Calculated properties

Formula  Space group  Theory  Remark  ΔH_mix relative to Na2TlBiI6 (R3) and Na2TlBiBr6 (R3) [meV/atom]
Na2TlBiIBr5  P1  r2SCAN+D4  doubtful: it includes the strain energy of another functional's geometry  6.952
Na2TlBiI3Br3  P1  vdW-DF-C09  doubtful: it includes the strain energy of another functional's geometry  12.02